DFT results

D03 Fe3Ge, Ta_Fe center (next to 4 Fe and 4 Ge), 1 out of 24 | PBEsol | DOS within ~0.4 eV of E_F: 0.840 states/eV per atom | spin polarization near the Fermi level: -2.77 % | total spin magnetic moment of the cell: 39.76 μ_B | largest single-site spin moment (m_max): 2.564 μ_B
V4MoPt5 (space group P4/mmm) | r²SCAN+SOC (remark: doubtful: it includes the strain energy of another functional's geometry) | ΔH_f: -0.55 eV atom⁻¹